Compound  Space group  Theory  Volume [Å^3/atom]
CsMgF3  Pm-3m  DFT-r2SCAN  14.8
triclinic Sc2Se6SiSn  P-1, #2  r²SCAN+rVV10  27.5
rhombohedral Al3O6Ti  R32, #155  DFT-r2SCAN  9.0
triclinic CoInO5Te  P-1, #2  r²SCAN+U+rVV10  12.2